DFT results

hydroxylated (0001) slab of wurtzite ZnO (bridging OH: 5.6 nm⁻²), surface O atom (bonded to 3 Zn, and to Ga of the adsorbate; level with the adsorbate-free surface's top heavy atom) beside the adsorbed product of the step O-H* + GaMe3 → O-GaMe2* + CH4, at a coverage of 0.92/nm²
functional: r2SCAN ΔSCF on r2SCAN+rVV10 geometries
remark: its lab check passed, but had no case like this; the slab has an unscreened polarization field; the product may have lower forms
final-state (screening) part of the O 1s shift (relative to the substrate's own line): 0.03 eV

alpha-quartz SiO2 [P3221], vacancy of Si, charge -3, spin 1/2, about C1 symmetry, nucleus: O with 2 Si at 1.59 to 1.65 Å, 4.97 Å from the atom with the most spin
functional: HSE06 hybrid DFT
remark: HSE06, which gave the structure, may spread the hole too far
principal ¹⁷O hyperfine value (smallest in size): -8.96 MHz
principal ¹⁷O hyperfine value (middle in size): -9.04 MHz
principal ¹⁷O hyperfine value (largest in size): -15.1 MHz
core-polarization part of the isotropic ¹⁷O hyperfine coupling: 1.34 MHz

an O vacancy holding one H in amorphous In-Zn oxide (In:Zn = 5:1), charge +1, with H bonded to In at 1.89 Å, In at 2.12 Å, and 2.73 Å from the nearest O
functional: r2SCAN meta-GGA
remark: a learned potential made the glass; this method's wavenumbers just missed their lab check
highest harmonic wavenumber of H: 1258 cm-1
Bader charge of H: -0.47 e

CO on Co/Si-terminated CoSi(100) with 13.7 preadsorbed Si atoms per nm², slab cell with a surface area of 1.17 nm²
functional: optB88-vdW//rev-vdW-DF2
remark: the same calculation in rev-vdW-DF2 missed its lab check on clean surfaces; an adsorbed state may be short-lived
adsorption energy (negative if bound): -0.49 eV
change in adsorption energy from the clean surface (positive if weaker): 1.56 eV

WBr* + H* → W* + HBr* step on the Si-terminated (112) facet of tetragonal WSi₂
functional: optB88-vdW//rev-vdW-DF2
remark: the same calculation in rev-vdW-DF2 missed its lab check; no saddle was found on the path; the top lies below the separated reactants or products
energy of the proposed path's top above the separately adsorbed reactants: 2.88 eV

amorphous multicomponent oxide with In, Ga and Zn cations in a mole ratio of 3:1:2, O atom (bonded to 2 In and 1 Ga; 3.31 Å from the defect) at an O vacancy holding one H (charge +1; as H on metal; the missing O was bonded to 1 In and 3 Zn; nearest metals Zn at 2.0 Å, In at 2.1 Å, Zn at 2.4 Å, Zn at 2.5 Å and Zn at 3.4 Å)
functional: HSE06 on r2SCAN geometries
remark: such values missed their lab check; a learned potential made the glass
quadrupole coupling C_Q of ¹⁷O: 5.09 MHz

missing O atom near the interface of amorphous ZrO₂ with amorphous SiO₂, 2.0 Å into the amorphous ZrO2 from interface 1, total charge +1, reaction: H in the O vacancy → the vacancy + H on a nearby anion
functional: HSE06 hybrid DFT
remark: one path at one site in one model; the products have a lower arrangement; not checked against measurements
reverse barrier: 0.45 eV
reaction energy (final less initial state): 2.32 eV

monoclinic GaInO₄Zn [No. 10], V_O–V_In, ordered cations, In-site coordination 6 O (2.19 Å mean) and O-site coordination 3 In + 1 Zn (2.12 Å mean), magnetic moment 1 μB at charge 0 and 0 μB at charge -1
functional: HSE06 hybrid DFT
remark: from an extrapolated curve; such values missed their lab check
relaxation energy (charge 0, from the geometry of charge -1): 1.04 eV
Huang Rhys factor (charge 0, from the geometry of charge -1): 32

clean NiSi(010) (Pnma setting, b the shortest axis), intact adsorbed SiH3Cl, at a coverage of 0.89/nm²
functional: r2SCAN on r2SCAN+rVV10 geometries
remark: the thin slab distorts; the surface is metastable, as it has a lower form; partly dissociated, with a bond stretched by over 18%; at best metastable, as a reacted form is lower
work function with the adsorbate: 4.86 eV

cyclo[C(CCH₂)CHCHCHCH] on Ru/Si-terminated RuSi(110) in the CsCl structure type
functional: rev-vdW-DF2
zero-point energy change on adsorption: 0.05 eV
net Bader charge on the adsorbate: -1.56 e
work function change on adsorption (one adsorbate per 0.97 nm²): -0.90 eV
highest harmonic wavenumber of the adsorbate: 3121 cm-1

hexagonal NbRh₃ [No. 194]
functional: r2SCAN + SOC
remark: not checked against measurements
ballistic conductance per area (across the (0001) plane): 0.791 ×10¹⁵ S/m²
ballistic conductance per area (across the (10-10) plane): 0.734 ×10¹⁵ S/m²
ballistic conductance per area (across the (11-20) plane): 0.729 ×10¹⁵ S/m²
ballistic conductance per area (across the (10-11) plane): 0.847 ×10¹⁵ S/m²
ballistic conductance per area (mean over all planes): 0.802 ×10¹⁵ S/m²

cubic C [No. 227], Cu_C defect, charge -1, spin 1, about C2v symmetry, nucleus: C with 4 C at 1.50 to 1.56 Å, 2.61 Å from the atom with the most spin, mean of 4 alike
functional: HSE06 hybrid DFT
isotropic ¹³C hyperfine coupling a: -7.65 MHz
axial ¹³C hyperfine coupling b (A∥ = a + 2b): 0.68 MHz
net spin on the atom (in its Voronoi cell): -0.001 electrons
net s spin on the atom (in its PAW sphere): -0.002 electrons
net p spin on the atom (in its PAW sphere): -0.008 electrons

β-phase Si₃N₄ (0001) surface functionalized with NH₂ at 6.0 groups/nm² and NH at 6.0 groups/nm², etch step (*N)2(*NH)Si(OH) + H2O(g) → (*N)2Si(OH)2···*NH2 (H2O adding across the Si-N back bond (to *NH)), A_cell = 1.50 nm²
functional: transition-state theory on HSE06-D3(BJ)//r2SCAN+rVV10 with a CCSD(T) cluster correction
remark: r2SCAN+rVV10 missed its lab check on barriers
log10 of the rate of crossing the barrier in s⁻¹ (from the gas at 1 Torr, per free site, 25 °C): -27.1
log10 of the rate of crossing the barrier in s⁻¹ (from the gas at 1 Torr, per free site, 250 °C): -14.7
log10 of the rate of crossing the barrier in s⁻¹ (from the gas at 1 Torr, per free site, 600 °C): -8.0
log10 of the rate constant of crossing the barrier in s⁻¹ (from the adsorbed state, 25 °C): -24.9
log10 of the rate constant of crossing the barrier in s⁻¹ (from the adsorbed state, 250 °C): -9.2
log10 of the rate constant of crossing the barrier in s⁻¹ (from the adsorbed state, 600 °C): -0.9

amorphous In-Ga-Zn oxide (In:Ga:Zn = 5:1:3), O atom (bonded to 2 In and 1 Ga; 2.73 Å from the defect) at interstitial H (charge -1; as H on metal; nearest metals Zn at 1.7 Å, In at 1.8 Å, Zn at 2.6 Å, Zn at 3.1 Å and Ga at 3.2 Å)
functional: r2SCAN meta-GGA
remark: such values missed their lab check; a learned potential made the glass; usually not the lowest form at this charge
quadrupole coupling C_Q of ¹⁷O: 4.73 MHz
field-gradient asymmetry η: 0.60

TaCl₅ adsorbed on Ir(111)-(2×2)-O with 0.25 ML O in fcc hollows, adsorbed without dissociation, 0.98/nm²
functional: r2SCAN+rVV10
remark: at best metastable, as a reacted form is lower in r2SCAN+rVV10; a bond of the surface opens
net Bader charge on the adsorbate: 0.09 e
work function change on adsorption: 0.64 eV

B-Nb2O5 [C2/c], interstitial Li, with the pure elements as reservoirs
functional: r2SCAN with HSE06 band edges
remark: a lower state may be missing; not checked against measurements
formation energy with Fermi level in mid gap: -3.63 eV
most stable charge with Fermi level in mid gap: 1 e